Computed values

Within DFT (r2SCAN), the calcium copper zinc silicide CaCu2ZnSi (Imm2, No. 44) is found to have a g(EF) of 0.37 per eV per atom.
ScGa intermetallic (P4/mmm, No. 123) was studied in DFT (r2SCAN), where its g(EF) equals 0.53 per eV per atom.
Within DFT (r2SCAN), the scandium rhodium selenide Sc7Rh2Se2 (Imm2, No. 44) is found to have a g(EF) of 0.66 per eV per atom.
Within DFT (r2SCAN), Ba2Au2In3 intermetallic (C2/m, No. 12) is found to have a g(EF) of 0.57 per eV per atom.
ScTiGe (P4/nmm) was studied in DFT (r2SCAN), where its g(EF) equals 0.63 per eV per atom.
Within DFT (r2SCAN), Mn2Ni9Ir intermetallic (P4/mmm, No. 123) is found to have a g(EF) of 0.64 per eV per atom.
Within DFT (r2SCAN), MnPd2Pt5 intermetallic (I4/mmm, No. 139) is found to have a g(EF) of 0.87 per eV per atom.
the palladium bismuth arsenide Pd4BiAs3 (Imm2, No. 44) was studied in DFT (r2SCAN), where its g(EF) equals 0.42 per eV per atom.
Within DFT (r2SCAN), Mg2Pd2Au3 intermetallic (C2/m, No. 12) is found to have a g(EF) of 0.30 per eV per atom.
Within DFT (r2SCAN), ordered Mg0.5Zn0.5Ga2 (Pmmm, No. 47) is found to have a g(EF) of 0.34 per eV per atom.
Within DFT (r2SCAN), ZrMn intermetallic (Fd-3m, No. 227) is found to have a g(EF) of 0.71 per eV per atom.
Within DFT (r2SCAN), YMg4Pt5 intermetallic (P4/mmm, No. 123) is found to have a g(EF) of 0.26 per eV per atom.